Simulation summary

Q: What does RPBE//rev-vdW-DF2 give for the surface reaction CH3C(CH)CH3_ads → CH3C(C)CH3_ads + H_ads on single-crystal W(110) (remark: not checked against measurements)?
A: The energy change of the surface reaction, each species adsorbed on its own is -0.60 eV.